* La1 Pt1 Sn2 [P21/m, no. 11]: r2SCAN formation energy from the elements -0.95 eV per atom